Task: estimate the r2SCAN+rVV10 result for a (1 1 0)-oriented surface of calcium lead telluride Ca4PbTe5 (space group I4/mmm) (film 9.5 angstroms in thickness).
Answer: surface energy 0.45 J/m²

Task: estimate the r2SCAN meta-GGA result for intermetallic Ni3Al2ZnGa (space group C2/m).
Answer: mean distance from Zn to its 6 nearest neighbours 2.462 Å and mean distance from Al to its 6 nearest neighbours 2.457 Å

Q: What does DFT (PBEsol) give for a (110) film of HfFeRhAl (about 9 Å thick, with Tl for the outermost Al)?
A: The density of states within about 0.2 eV of the Fermi level is 0.782 states/eV per atom, the spin polarisation near the Fermi level is -50.94 % and the largest spin moment on one atom is 1.446 μB.

Task: estimate the rVV10 result for Te on the Bi site (5-fold site) in BiAt (space group C2/m) (site fraction 1/12) (remark: doubtful).
Answer: substitution energy 0.88 eV